Calculated properties

r2SCAN run on CsNbMoO6 [Ima2] finished: high-frequency dielectric constant = 4.62, lowest optical phonon frequency at Γ = 44 1/cm, highest zone-centre phonon wavenumber with the longitudinal-optical (LO) correction = 954 1/cm, average frequency ω_avg of the polar lattice vibrations = 102 1/cm